DFT results

We ran hybrid DFT (HSE06) on substitutional ruthenium on the silicon site (Ru_{Si}) in 4H-SiC (4H polytype, charge +1, spin 1/2, on the hexagonal site of Si, about C1 symmetry, nucleus: C with 3 Si at 1.90 to 1.91 Å and 1 Ru at 1.95 Å, 1.95 Å from the atom with the most spin, mean of 3 alike) (remark: sensitive to the k-mesh) and found that its principal ¹³C hyperfine coupling constant of smallest magnitude is -3.20 MHz, its ¹³C hyperfine principal value A2 (intermediate in magnitude) is -13.8 MHz, its principal ¹³C hyperfine coupling constant of largest magnitude is -15.4 MHz and its core spin-polarisation contribution to the ¹³C Fermi contact term is -1.15 MHz.

We ran hybrid DFT (HSE06) on the germanium–vacancy pair (V_{C}–Ge_{C}) in C [Fd-3m] (charge -1, spin 1/2, about C2h symmetry, nucleus: C with 3 C at 1.50 to 1.53 Å and 1 Ge at 2.02 Å, with the most spin, mean of 4 alike) and found that its principal ¹³C hyperfine coupling constant of smallest magnitude is 60.1 MHz, its ¹³C hyperfine principal value A2 (intermediate in magnitude) is 60.7 MHz, its principal ¹³C hyperfine coupling constant of largest magnitude is 127 MHz and its core spin-polarisation contribution to the ¹³C Fermi contact term is -24.9 MHz.